First-principles data

Q: What does r2SCAN meta-GGA give for La2ThO4Te in P4/mmm?
A: The modulus of elasticity in shear is 50.4 GPa and the Young modulus is 129 GPa.

Task: estimate the r2SCAN meta-GGA result for KPdPb in P4/nmm.
Answer: mean atomic volume 30.9 A^3/atom